First-principles data

AgMgCl3 (space group R-3) by r2SCAN meta-GGA => density ρ 3.55 g/cm^3, E_hull (compound itself excluded from the hull) 15 meV atom⁻¹, cohesive energy (E_coh) 3.24 eV atom⁻¹
IrLaSi2 (space group Cmcm) by r2SCAN meta-GGA => density ρ 8.27 g/cm^3, E_hull (compound itself excluded from the hull) -4 meV atom⁻¹, cohesive energy (E_coh) 6.10 eV atom⁻¹, DOS at the Fermi level 0.47 per eV per atom
LiBr·H2O (space group Amm2) by r2SCAN meta-GGA => density ρ 2.33 g/cm^3, cohesive energy (E_coh) 3.38 eV atom⁻¹; vs observed: LiBr(H2O) (phase not stated): density 2.51 g/cm³
Ba2MgSeO6 (space group Fm-3m) by r²SCAN+rVV10 => density ρ 6.29 g/cm^3, E_hull (compound itself excluded from the hull) 15 meV atom⁻¹, cohesive energy (E_coh) 4.93 eV atom⁻¹